Calculated properties

Formula	Symmetry	Theory	Remark	Mixing enthalpy with respect to I4/m PtAu4 and I4/m NiAu4 [meV/atom]
NiPtAu8	P4/m	rSCAN	doubtful: it includes the strain energy of another functional's geometry	-1.603